reactant complex of the gas-phase protolysis Cu(P(CH3)3)Cp + HCOOH → Cu(P(CH3)3)(HCOO) + CpH, singlet
functional: ωB97X-D3(BJ)
Cu-C distance (bond that the reaction breaks): 2.21 Å
Cu-C Mayer bond order (bond that the reaction breaks): 1.35
H-O distance (bond that the reaction breaks): 0.98 Å
H-O Mayer bond order (bond that the reaction breaks): 0.88
Cu-O distance (bond that the reaction forms): 3.53 Å
Cu-O Mayer bond order (bond that the reaction forms): 0.00

reactant complex of the gas-phase ligand exchange Cu(P(CH3)3)Cp + AlCl3 → Cu(P(CH3)3)Cl + AlCpCl2, singlet
functional: ωB97X-D3(BJ)
Cu-C distance (bond that the reaction breaks): 2.19 Å
Cu-C Mayer bond order (bond that the reaction breaks): 1.13
Al-Cl distance (bond that the reaction breaks): 2.11 Å
Al-Cl Mayer bond order (bond that the reaction breaks): 1.13
Cu-Cl distance (bond that the reaction forms): 5.19 Å
Cu-Cl Mayer bond order (bond that the reaction forms): 0.00